DFT results

At the r2SCAN meta-GGA level, Mn$_3$La$_{11}$C$_{18}$ (space group No. 148) shows an energy separation ΔE to the next valence band of 0.00 eV. At the r2SCAN meta-GGA level, SnZnCu$_2$Se$_2$S$_2$ (space group No. 42) shows an energy separation ΔE to the next valence band of 0.00 eV. According to r2SCAN meta-GGA, Cs2Zn3SiP4 (space group C222) has an energy separation ΔE to the next valence band of 0.01 eV. According to r2SCAN meta-GGA, Sr$_2$VP$_3$O$_{12}$ (space group No. 15) has an energy separation ΔE to the next valence band of 0.00 eV. According to r²SCAN+rVV10, AuMgRbSe$_2$ (space group No. 67) has an energy separation ΔE to the next valence band of 0.14 eV. According to r2SCAN meta-GGA, HoAgSe2 (space group I41md) has an energy separation ΔE to the next valence band of 0.00 eV. According to r2SCAN meta-GGA, Pb3Ga3SbSi2O14 (space group P321) has an energy separation ΔE to the next valence band of 0.06 eV. According to r2SCAN meta-GGA, PdPbLi$_4$O$_6$ (space group No. 5) has an energy separation ΔE to the next valence band of 0.13 eV. At the r2SCAN meta-GGA level, BaZr(PO4)2 (space group P-3m1) shows an energy separation ΔE to the next valence band of 0.00 eV. According to r²SCAN+rVV10, elemental selenium (Se) (space group No. 154) has an energy separation ΔE to the next valence band of 0.19 eV. At the r2SCAN meta-GGA level, aluminum orthoniobate (AlNbO$_4$) (space group No. 60) shows an energy separation ΔE to the next valence band of 0.00 eV. According to r²SCAN+rVV10, C$_{14}$H$_8$Br$_2$F$_2$O$_2$ (space group No. 14) has an energy separation ΔE to the next valence band of 0.00 eV.